Simulation summary

With MS-PBEl, we obtain for V$_{Se}$[0] (site 1 of 6) in ordered Sn$_{0.5}$Ge$_{0.5}$S$_{0.5}$Se$_{1.5}$ [P3m1] (36-atom cell) a calculated energy separation between the highest filled and lowest empty states of 0.131 eV.
Calculations on Ti4CoZn3 [P4/mmm] with PBEsol yield a C$_{33}$ of 147.8 GPa, a C$_{44}$ of 28.21 GPa, a Poisson's ratio (Voigt–Reuss–Hill average) of 0.394, a longitudinal sound speed in the polycrystalline material of 5.300 km s⁻¹, a S-wave velocity of the polycrystalline material of 2.214 km s⁻¹ and a Debye temperature from elastic constants of 307.1 K.